{"formula": "(0001)-oriented β-Si₃N₄ with surface concentrations of 6.0 × 10¹⁴ NH₂/cm² and 6.0 × 10¹⁴ NH/cm²", "case": "V atom (in Cl2OV; bonded to O and 2 Cl, and to N of the surface) of the adsorbed product of the step N-H* + VOCl3 → N-VOCl2* + HCl, 0.67 nm⁻² coverage", "xc": "PBEsol ΔSCF on r2SCAN+rVV10 geometries", "remark": "its lab check passed, but had no case like this; its calibration, in a metal, may not carry over; the product may have lower forms; less sure, as electrons probably drifted into a level that the hole pulls down; less sure for a transition metal in a compound", "V 2p3/2 binding energy (referenced to the vacuum level of the adsorbate-free surface, calibrated to one measured line) [eV]": 519.73}